Simulation summary

TiNiPdIn (F4̄3m, cubic) / r2SCAN meta-GGA / nearest-neighbour Ni–In distance: 2.71 Å / nearest-neighbour Pd–In distance: 2.71 Å / nearest-neighbour Ti–Ni distance: 2.71 Å
FeSn₃ (I4₁/acd, tetragonal), 119Sn nuclear gamma resonance (NGR) spectrum / r2SCAN meta-GGA / average isomer shift relative to CaSnO₃ or SnO₂: 2.25 mm/s
C₃₀H₄₀S₈ (P1̄, triclinic) / r2SCAN+rVV10 shifted to the HSE06 gap / 589 nm refractive index for polarization 17° off the c-axis: 1.67 / real part of the refractive index at 589 nm with the electric field 39° off the b axis: 1.99 / RI at 589 nm (vibration direction 39° from a): 3.21
YRh₂Zn (P4/mmm, tetragonal) / r2SCAN meta-GGA / bulk modulus: 142 GPa
Li₄MgPt₂Al (P4̄m2, tetragonal) / r2SCAN meta-GGA / mean Bader atomic volume of lithium: 3.4 Å3 / mean Bader atomic volume of magnesium: 7.4 Å3 / mean Bader atomic volume of platinum: 42.3 Å3 / mean Bader atomic volume of aluminum: 9.5 Å3
Tl₂La₂PaS₆ (C2/m, monoclinic) / r2SCAN+rVV10 / electron density-of-states effective mass: 3.1 m0 / effective conduction band density of states (300 K): 1.4e+20 cm^-3 / separation between the lowest conduction band and the next one of the same spin: 0.00 eV / absolute energy difference between the majority- and minority-spin conduction band edges: 0.09 eV / valence-band hole effective mass: 33 m0 / mdh*: 9.3 m0
RbKAl₂Sn₂ (P4mm, tetragonal) / r2SCAN meta-GGA / interband contribution to ε2 at 3 eV: 19 / interband contribution to ε2 at 5 eV: 4.1
NH4La(C2O4)(SO4)·H2O (P21/c) / r2SCAN+rVV10 / hole effective mass at 11° from the a axis: 12 m0 / b-axis hole effective mass: 20 m0 / hole effective mass at 11° from the c* axis: 39 m0
ScNbC (Pmmn, orthorhombic) / r2SCAN meta-GGA / average volume per atom: 15.7 A^3/atom
K₅H₃S₅O₁₄ (C2/m, monoclinic) / r2SCAN meta-GGA / shear modulus: 8.8 GPa / modulus of elasticity: 23.2 GPa / transverse contraction ratio: 0.32 / ρ_calc: 2.26 g/cc / incompressibility K: 20.5 GPa / universal anisotropy factor AU: 1.2
Ba₂EuPuO₆ (P2₁/c, monoclinic) / r2SCAN+U / abs(m_spin) on Eu (SOC): 5.91 μB / abs(m_spin) on Pu (SOC): 2.60 μB
CdHfCl₆ (P3̄1c, trigonal) / r2SCAN+rVV10 / hole effective mass mh* in the (001) plane: 4.0 m0 / hole eff. mass (c direction): 4.0 m0